DFT results

Task: estimate the GGA-PBEsol result for monoclinic SbInO$_{3}$ (Cm) (remark: doubtful: it relaxed to a cell whose proportions differ from the given one's by over 8%; without LO-TO splitting).
Answer: top zone-centre optical mode 672 cm-1